r2SCAN run on 4H-SiC in P63mc, B on Si's site next to a vacancy of Si, on the hexagonal site of Si and the hexagonal site of Si, net spin 2 μB at charge -1 and 3 μB at charge -2, in a metastable form at charge -1 (remark: may be a broken-symmetry spin state; the spin is unsure; the pair isn't bound at some charges; such values missed their lab check) finished: FWHM at 0 K of the luminescence from electron capture by a centre of charge -1 = 0.31 eV, photoluminescence linewidth at 0 K for recombination of a valence-band hole with the defect in charge state -2 = 0.31 eV
DD-r2SCAN run on IGZO (InGaZnO4) in P2/m, monoclinic, Os substitutional on Ga, no cation disorder, net spin moment per supercell 2 μB in charge state +1 and 3 μB in charge state 0 (remark: a lower electronic state was found; such values missed their lab check) finished: photoluminescence linewidth at 0 K for recombination of a valence-band hole with the defect in charge state 0 = 0.49 eV
DD-r2SCAN run on m-hafnia, Co substitutional on Hf, net spin moment: 4 μB for charge -1, 3 μB for charge -2 (remark: such values missed their lab check) finished: FWHM at 0 K of the luminescence from electron capture by a centre of charge -1 = 0.55 eV
HSE06 run on diamond-cubic Ge in Fd-3m, Mn on Ge's site, net spin 3 μB at charge 0 and 4 μB at charge -1 (remark: may be a broken-symmetry spin state; such values missed their lab check) finished: FWHM at 0 K of the luminescence from electron capture by a centre of charge 0 = 0.06 eV, photoluminescence linewidth at 0 K for recombination of a valence-band hole with the defect in charge state -1 = 0.04 eV
r2SCAN run on β-silicon nitride, Sb substitutional on N, N site, CN = 3 (Si), d_avg = 1.74 Å, M = 1 μB (q = -1), 0 μB (q = -2), metastable at q = -2 (remark: it has rearranged away from the named sites; one charge is never the lowest (negative U); such values missed their lab check) finished: photoluminescence linewidth at 0 K for recombination of a valence-band hole with the defect in charge state -2 = 0.75 eV
HSE06 run on beta-gallium(III) oxide in C2/m, monoclinic, Li substitutional on Ga, Ga site, CN = 4 (O), d_avg = 1.84 Å, M = 1 μB (q = -1), 0 μB (q = -2), metastable at q = -2 (remark: such values missed their lab check) finished: FWHM at 0 K of the luminescence from electron capture by a centre of charge -1 = 0.60 eV
DD-r2SCAN run on diamond cubic silicon in Fd-3m, cubic, Nb in an interstitial position, net spin moment: 1 μB for charge 0, 0 μB for charge -1 (remark: such values missed their lab check) finished: FWHM at 0 K of the luminescence from electron capture by a centre of charge 0 = 0.10 eV, photoluminescence linewidth at 0 K for recombination of a valence-band hole with the defect in charge state -1 = 0.11 eV
HISS run on hexagonal gallium nitride, Ag substitutional on Ga, net spin moment: 3 μB for charge +1, 2 μB for charge 0 (remark: such values missed their lab check) finished: FWHM at 0 K of the luminescence from electron capture by a centre of charge +1 = 0.36 eV, photoluminescence linewidth at 0 K for recombination of a valence-band hole with the defect in charge state 0 = 0.35 eV
DD-r2SCAN run on monoclinic ZrO2 in P21/c, Rh on Zr's site, net spin 1 μB at charge -2 and 0 μB at charge -3 (remark: one charge is never the lowest (negative U); the host also self-traps holes; such values missed their lab check) finished: photoluminescence linewidth at 0 K for recombination of a valence-band hole with the defect in charge state -3 = 0.50 eV
r2SCAN run on α-aluminum oxide, Ru in an interstitial position, total magnetic moment 1 μB for q = +3 and 0 μB for q = +2, metastable configuration at q = +3 (remark: such values missed their lab check) finished: FWHM at 0 K of the luminescence from electron capture by a centre of charge +3 = 0.73 eV
HISS run on wurtzite aluminum nitride, C in an interstitial position, total magnetic moment 1 μB for q = -1 and 0 μB for q = -2, metastable configuration at q = -1 (remark: such values missed their lab check) finished: photoluminescence linewidth at 0 K for recombination of a valence-band hole with the defect in charge state -2 = 0.64 eV
HISS run on α-quartz silica in P3_221, trigonal, C substitutional on O, total magnetic moment 1 μB for q = +1 and 2 μB for q = 0, metastable configuration at q = +1 (remark: one charge is never the lowest (negative U); such values missed their lab check) finished: FWHM at 0 K of the luminescence from electron capture by a centre of charge +1 = 0.69 eV
HISS run on C in Fd-3m, F on C's site, net spin 1 μB at charge 0 and 2 μB at charge -1 (remark: may be a broken-symmetry spin state; such values missed their lab check) finished: FWHM at 0 K of the luminescence from electron capture by a centre of charge 0 = 0.17 eV, photoluminescence linewidth at 0 K for recombination of a valence-band hole with the defect in charge state -1 = 0.19 eV
HSE06 run on ordered Hf0.5Zr0.5O2 in Pc, monoclinic, Cu substitutional on Hf, net spin moment: 2 μB for charge -1, 1 μB for charge -2 (remark: such values missed their lab check) finished: FWHM at 0 K of the luminescence from electron capture by a centre of charge -1 = 0.55 eV